Computed values

Crystal; Symmetry; Method; Debye temperature from elastic constants [K]
RuCo₄Si₅ (ruthenium cobalt silicide); Cmmm; PET-OMat-S (machine-learned potential); 400.9
ZnAuAg3; Cm; MACE-MPA-0 (machine-learned potential); 171.6
Ca3SeC3; P-6m2; DFT-PBEsol; 402.3
V-Ni-Ga compound V₄NiGa; Cmmm; DFT-PBEsol; 467.4
InAlSe₃ (indium aluminum selenide); Cc; PET-OMat-S (machine-learned potential); 191.1
Rb₄GaI₅ (rubidium gallium iodide); I4; DFT-PBEsol; 110.5
Ti-Ta-W compound Ti₄Ta₄W₃; C2/m; DFT-PBEsol; 297.3
Cs₃RbSc₄S₈ (cesium rubidium scandium sulfide); R3m; DFT-PBEsol; 310.2